First-principles data

## TiSi3O8 (C2/m)
DFT (PBEsol) results
remark: without LO-TO splitting
highest zone-center phonon frequency: 883 cm⁻¹

## β1-Cu3Al
EAM (force field) results
remark: without LO-TO splitting
highest zone-center phonon frequency: 267 cm⁻¹

## HfCo2B2 (I4/mmm)
PET-OMat-S (machine-learned potential) results
remark: without LO-TO splitting
highest zone-center phonon frequency: 558 cm⁻¹

## AgZnAlSe3 (Cm)
DFT (r2SCAN) results
remark: without LO-TO splitting
highest zone-center phonon frequency: 386 cm⁻¹

## NbVW (I4mm)
SevenNet-l3i5 (machine-learned potential) results
remark: without LO-TO splitting
highest zone-center phonon frequency: 197 cm⁻¹

## CoPd3Si8 (Pm-3m)
SevenNet-0 (machine-learned potential) results
remark: without LO-TO splitting
highest zone-center phonon frequency: 363 cm⁻¹

## Zr2Ge (P4/nmm)
DFT (LDA) results
remark: without LO-TO splitting
highest zone-center phonon frequency: 253 cm⁻¹

## YCrF6 (R-3), under biaxial strain of -1.5% in the (0001) plane
hybrid DFT (HSE06) results
remark: without LO-TO splitting
highest zone-center phonon frequency: 646 cm⁻¹

## Sn2Si7C (R3m), +1.5% biaxial strain parallel to (0001), zero out-of-plane strain
MACE-MPA-0 (machine-learned potential) results
remark: without LO-TO splitting
highest zone-center phonon frequency: 543 cm⁻¹

## ordered NaIn0.5Al0.5Se0.5S1.5 (P1)
DFT (PBEsol) results
remark: without LO-TO splitting
highest zone-center phonon frequency: 442 cm⁻¹

## MgAl2SnO6 (R3), +1.5% biaxial strain in the (0001) plane
DFT (r2SCAN) results
remark: without LO-TO splitting
highest zone-center phonon frequency: 692 cm⁻¹

## AgIn2PSe2 (I-4m2), under biaxial strain of +1% in the (001) plane
DFT (PBEsol) results
remark: without LO-TO splitting
highest zone-center phonon frequency: 305 cm⁻¹

## NbMoN (P4/nmm), under biaxial strain of -2% in the (001) plane
hybrid DFT (HSE06) results
remark: without LO-TO splitting
highest zone-center phonon frequency: 591 cm⁻¹

## MgZnCdBeSe4 (I-4)
MACE-MPA-0 (machine-learned potential) results
remark: without LO-TO splitting
highest zone-center phonon frequency: 449 cm⁻¹

## Cd4ZnS4Te (I-4m2)
DFT (r2SCAN) results
remark: without LO-TO splitting
highest zone-center phonon frequency: 288 cm⁻¹

## K2TlVSe4 (I-42m), P = 1.5 GPa
DFT (r2SCAN) results
remark: without LO-TO splitting
highest zone-center phonon frequency: 379 cm⁻¹

## ordered Sn0.25Si0.75 (Pmmn)
PET-OMAD-S (machine-learned potential) results
remark: without LO-TO splitting
highest zone-center phonon frequency: 481 cm⁻¹

## BaGaGeF (P4/nmm)
SevenNet-0 (machine-learned potential) results
remark: without LO-TO splitting
highest zone-center phonon frequency: 231 cm⁻¹

## LuMo5 (P4/mmm), -1% axial strain in the [100] direction
DFT (r2SCAN) results
remark: without LO-TO splitting
highest zone-center phonon frequency: 265 cm⁻¹

## Au6LiAg (Cmmm), -0.75% uniaxial strain along [010]
DFT (r2SCAN) results
remark: without LO-TO splitting
highest zone-center phonon frequency: 275 cm⁻¹

## Zn2Si (Fm-3m), under biaxial strain of -1% in the (001) plane
DFT (r2SCAN) results
remark: without LO-TO splitting
highest zone-center phonon frequency: 249 cm⁻¹

## 1T-VSe2 (P-3m1), +1.6% biaxial strain parallel to (0001), zero out-of-plane strain
r2SCAN+D3(BJ) results
remark: without LO-TO splitting
highest zone-center phonon frequency: 301 cm⁻¹

## Ag2GeTe2Se (Cmc21), in the Ag2GeTe2S lattice
DFT (r2SCAN) results
remark: without LO-TO splitting
highest zone-center phonon frequency: 253 cm⁻¹

## NbTiSi4 (C2/m)
hybrid DFT (HSE06) results
remark: without LO-TO splitting
highest zone-center phonon frequency: 350 cm⁻¹